First-principles data

- monoclinic NiBaC2O6 (C2/m, no. 12): PBE+U largest spin moment on one atom 1.830 μB